Computed values

beta-Sr$_{2}$SiO$_{4}$ [P2$_{1}$/c], face: (0 0 1), atoms: as cut by a search for surface states (r2SCAN) → calculated surface bandgap E$_{g}$ 2.75 eV
InGa3N4 [Cm], face: (0 1 0) by a search for surface states (r2SCAN+rVV10) → calculated surface bandgap E$_{g}$ 1.35 eV
ordered Mg$_{0.5}$Zn$_{0.5}$O [Pna2$_{1}$], face: (1 2 0) by a search for surface states (r2SCAN) → calculated surface bandgap E$_{g}$ 2.29 eV
Sr3Cu2Sc2O5S2 [I4/mmm], face: (0 0 1), atoms: as cut by a search for surface states (r2SCAN) → calculated surface bandgap E$_{g}$ 0.57 eV
La$_{2}$GaN$_{3}$ [C2/c], face: (1 0 -1) by a search for surface states (r2SCAN) → calculated surface bandgap E$_{g}$ 2.02 eV
AcAlO3 [Pm-3m], face: (2 1 1), atoms: as cut by a search for surface states (r2SCAN) → calculated surface bandgap E$_{g}$ 1.86 eV
ilmenite-type ZnSnO$_{3}$ [R$\bar{3}$], face: (1 1 0) by a search for surface states (r2SCAN) → calculated surface bandgap E$_{g}$ 1.53 eV
β-HfMo2O8 [C2/c], face: (0 0 1) by a search for surface states (r2SCAN) → calculated surface bandgap E$_{g}$ 3.21 eV
LuAgSe$_{2}$ [P2$_{1}$2$_{1}$2$_{1}$], face: (0 0 1), atoms: as cut by a search for surface states (r2SCAN+rVV10) → calculated surface bandgap E$_{g}$ 1.44 eV
GaAl$_{2}$N$_{3}$ [Cmc2$_{1}$] by a search for surface states (r2SCAN) → calculated surface bandgap E$_{g}$ 3.26 eV
TiSnO$_{4}$ [Cmmm], face: (1 0 0) by a search for surface states (r2SCAN) → calculated surface bandgap E$_{g}$ 1.84 eV
CaAl2Si2-type BaMg$_{2}$As$_{2}$ [P$\bar{3}$m1], face: (1 0 1), atoms: as cut by a search for surface states (r2SCAN) → calculated surface bandgap E$_{g}$ 1.40 eV
tetragonal Ag2MgSiTe4 [I-42m], face: (1 0 2) by a search for surface states (r2SCAN+rVV10) → calculated surface bandgap E$_{g}$ 0.96 eV
OsSbTe [P2$_{1}$/c], face: (1 0 0) by a search for surface states (r2SCAN) → calculated surface bandgap E$_{g}$ 0.00 eV